formula; space group; system; method; remark; surface energy [J/m²]
SrCu2AsSb(100) surface; P4/nmm, tetragonal; slab thickness = 6.6 Å; SevenNet-0 (machine-learned potential); -; 0.47
Rh2Pt(100) surface; I4/mmm, tetragonal; slab thickness = 6.8 Å; MACE-MPA-0 (machine-learned potential); -; 2.23
Hf3WC4(010) surface; C2/m, monoclinic; slab thickness = 4.8 Å; r2SCAN; -; 3.54
Pd4Ag3Ga; I4/mmm; (100) surface, 8.3 Å film; HSEsol; doubtful: it includes the strain energy of another functional's geometry; 1.30
NbGeAs(100) surface; P4/nmm, tetragonal; slab thickness = 8.9 Å; r²SCAN+D3(BJ); -; 1.98
Ti6IrCo(100) surface; I4/mmm, tetragonal; slab thickness = 6.4 Å; PET-OMat-S (machine-learned potential); -; 1.69
V4Rh4Co(001) surface; I4/mmm, tetragonal; slab thickness = 3.6 Å; MACE-MPA-0 (machine-learned potential); -; 2.23
Y2PdAg(110) surface; P4/mmm, tetragonal; slab thickness = 14.9 Å; r2SCAN; -; 1.04